Within HSE06, Be2SSe2Zn (No. 36) (remark: without LO-TO splitting) is found to have an ω_max(Γ) of 542 cm⁻¹.
Within HSE06, LaGaAl (P-6m2) is found to have a computed energy gap of 0.00 eV.
AgBr2Cl4Fr2Sb (No. 139) was studied in r2SCAN+D4, where its computed smallest direct gap equals 2.525 eV.
Within TM, InS2Sc (No. 166) is found to have a formation enthalpy of -1.38 eV per atom.
Within PBEsol, InMg2Zn (No. 65) is found to have a longitudinal wave velocity of the polycrystalline aggregate of 3.979 km s⁻¹, an aggregate shear-wave velocity V_S of 2.041 km s⁻¹ and a Debye temperature (elastic) of 250.6 K.
Within PBEsol, Al3CoCuNi (No. 156) is found to have a DOS near E_F (about ±0.2 eV) of 0.420 states/eV per atom, an arithmetic mean of the Voigt and Reuss shear moduli of 74.36 GPa, a Hill Young's modulus E_H of 194.0 GPa, a C11 of 303.5 GPa, a C12 of 115.9 GPa and a C13 of 82.99 GPa.
ordered AlP0.75As0.25 (No. 115) was studied in HSE06, where its B_0 equals 87 GPa.
PdAl2 (I4/mmm) was studied in PET-OMAD-S (machine-learned potential), where its lowest optical-branch frequency at the BZ center (negative for an imaginary mode) equals 172.3 cm⁻¹.
Fe2IrRuSn4Sr2 (No. 21) was studied in PBEsol, where its mean atomic volume equals 21.7 Å^3/atom.
Within LDA, Ga2Ni2Pb (No. 164) is found to have a mean atomic volume of 15.5 Å^3/atom.
Within r2SCAN, RbMgCl3 (Pm-3m) (+1% biaxial strain in the (110) plane, other dimensions held) is found to have a mean nearest-neighbour (NN) spacing of 2.723 Å, a shortest Rb–neighbor distance in the first coordination shell of 3.540 Å and a d_max from Rb to its first coordination shell of 3.575 Å.
CCaNi (No. 131) was studied in PBEsol, where its lowest optical-branch frequency at the BZ center (negative for an imaginary mode) equals 101.3 cm⁻¹.
Within LDA, Ti2Si3C5 (P3m1) (remark: doubtful: it includes the strain energy of another functional's geometry) is found to have a formation enthalpy of -0.11 eV per atom.
K2TiTaO6 (Fm-3m) was studied in PBEsol, where its formation enthalpy equals -2.53 eV per atom.
Within r2SCAN, HfNbSnTi (No. 99) is found to have a lowest optical-branch frequency at the BZ center (negative for an imaginary mode) of 123.9 cm⁻¹.
Al5AsNb3 (No. 5) was studied in HSE06, where its lowest optical-branch frequency at the BZ center (negative for an imaginary mode) equals 94.04 cm⁻¹.
Within EAM (force field), Pt2Pd3 (I4/mmm) is found to have a C44 of 82.00 GPa, a VRH Poisson's ratio of 0.387, a longitudinal wave velocity of the polycrystalline aggregate of 4.581 km s⁻¹, an aggregate shear-wave velocity V_S of 1.971 km s⁻¹ and a Debye temperature (elastic) of 270.6 K.
Within LDA, Al2Mo5Pt (No. 115) (lattice fixed to that of Mo5CuAl2) is found to have a DOS near E_F (about ±0.2 eV) of 0.751 states/eV per atom.
L12 Au3Ni was studied in HSE12s (remark: doubtful), where its DOS near E_F (about ±0.2 eV) equals 0.292 states/eV per atom and its mean magnitude of the group velocity on the Fermi surface equals 9.090 10⁵ m/s.
CaFe2S4 (No. 87) was studied in HSE03, where its mean atomic volume equals 23.7 Å^3/atom.
Within r2SCAN, Na2LiRhCl6 (R3) (+1.6% uniaxial strain along [0001], other dimensions held) is found to have a lowest optical-branch frequency at the BZ center (negative for an imaginary mode) of 67.14 cm⁻¹, a direction-averaged optical dielectric constant of 2.911, a directionally averaged long-wavelength refractive index of 1.706 and a refractive index difference n_e − n_o of -0.123.
Within HSE06, La4N3 (No. 221) is found to have a lowest optical-branch frequency at the BZ center (negative for an imaginary mode) of 93.17 cm⁻¹.
Within HSE06, AuCu5 (No. 189) is found to have a mean atomic volume of 13.0 Å^3/atom.
Ga2InP3 (No. 119) (ε_biax = -1.5% in the (001) plane) was studied in PBEsol, where its elastic strain energy equals 4.070 meV/atom and its average in-plane stress (tensile positive) equals -1.882 GPa.
As4BeGe2Mg (No. 82) was studied in r2SCAN, where its C13 equals 49.65 GPa, its C33 equals 107.7 GPa, its C44 equals 51.06 GPa, its VRH Poisson's ratio equals 0.255, its longitudinal wave velocity of the polycrystalline aggregate equals 5.192 km s⁻¹ and its aggregate shear-wave velocity V_S equals 2.976 km s⁻¹.
Within MS2, Cu2HgS3SeSi (No. 8) (remark: doubtful: it includes the strain energy of another functional's geometry) is found to have a formation enthalpy of -0.32 eV per atom.
MgSnZnZr (No. 47) was studied in PBEsol (remark: without LO-TO splitting), where its ω_max(Γ) equals 301 cm⁻¹.
Within r2SCAN, MnP2RhSr (No. 119) is found to have a lowest optical-branch frequency at the BZ center (negative for an imaginary mode) of 101.8 cm⁻¹.
Within r2SCAN, InO3Y (No. 62) (ε_biax = +1.6% in the (010) plane) is found to have an elastic strain energy of 4.971 meV/atom and an average in-plane stress (tensile positive) of 3.763 GPa.
GaLiSSe (No. 24) (ε_biax = +1.5% in the (001) plane) was studied in r2SCAN (remark: without LO-TO splitting), where its ω_max(Γ) equals 344 cm⁻¹.
CdH4O2Br2 (C2/m) was studied in GW (G0W0 from r2SCAN), where its computed smallest direct gap equals 5.768 eV.
Within PBEsol, CHfMo (No. 69) is found to have a DOS near E_F (about ±0.2 eV) of 0.527 states/eV per atom, an arithmetic mean of the Voigt and Reuss shear moduli of 103.6 GPa, a Hill Young's modulus E_H of 272.9 GPa, an orientationally averaged unscreened plasma frequency of 4.400 eV, an orientation-averaged ρλ product of 11.38 10⁻¹⁶ Ω m² and a VRH Poisson's ratio of 0.317.